According to r²SCAN, orthorhombic Y<sub>2</sub>O<sub>3</sub> in No. 60 (temperature: 300) has a phonon thermal conductivity κ<sub>ph</sub> in the direction where it is highest, from the Boltzmann equation with r2SCAN at 300 K of 9.19 W/mK, a directionally averaged lattice thermal conductivity κ<sub>l</sub> at 300 K for a monoisotopic composition (Peierls–Boltzmann equation, r2SCAN) of 8.56 W/mK, a mean fractional phonon linewidth ⟨Γ/ω⟩ at T = 300 K from r²SCAN of 2.1 %, a four-phonon contribution to the total scattering rate of heat-carrying phonons at 300 K (BTE, r2SCAN) of 3 % and a κ-weighted median phonon MFP (r2SCAN, BTE, 300 K) of 61.4 nm. According to HSE, cubic K<sub>2</sub>CsSb has a theoretical band gap of 1.77 eV. Measurements on it find a band gap of 1.0 eV (cubic, AlCu2Mn type, p-type).